Simulation summary

Task: estimate the vdW-DF3-opt1 result for Nb2SSeTe2 (P3m1) (P3m1 order with 27% unlike pairs) (remark: doubtful: it includes the strain energy of another functional's geometry).
Answer: ΔE relative to the P3m1 ordered structure (8% unlike pairs) 10.03 meV per atom